Calculated properties

Compound & Symmetry & Method & Remark & Highest zone-center phonon frequency [cm⁻¹] \\
\hline
HfSe$_2$ & P2$_1$/c, No. 14 & PET-OMAD-S (machine-learned potential) & without LO-TO splitting & 236 \\
V2CN & P-6m2 & PET-OMat-S (machine-learned potential) & without LO-TO splitting & 694 \\